Calculated properties

r2SCAN+rVV10 run on InNa3S3 (C2/c) finished: conduction-band density-of-states effective mass = 0.31 m₀, effective density of states at the conduction band edge at 300 K = 4.4e+18 per cm³, energy offset of the second conduction band from the first = 0.97 eV, hole effective mass mp* = 2.5 m₀, hole density-of-states effective mass = 2.7 m₀, effective valence band density of states (300 K) = 1.1e+20 per cm³
r2SCAN meta-GGA run on GeInPd (F-43m) finished: color coordinate L* = 82, color coordinate a* = -2, colour coordinate b* = -9, chroma in the CIE L*a*b* colour space = 10
r2SCAN+rVV10 run on Br4Cs2F2Ti (C2/m) finished: conduction-band density-of-states effective mass = 8.7 m₀, effective density of states at the conduction band edge at 300 K = 6.4e+20 per cm³, energy offset of the second conduction band from the first = 0.61 eV, hole effective mass mp* = 2.3 m₀, hole density-of-states effective mass = 4.8 m₀, effective valence band density of states (300 K) = 2.6e+20 per cm³
r2SCAN meta-GGA run on Bi2CaO8Pu (Cmmm) finished: calculated Eg (with SOC) = 0.00 eV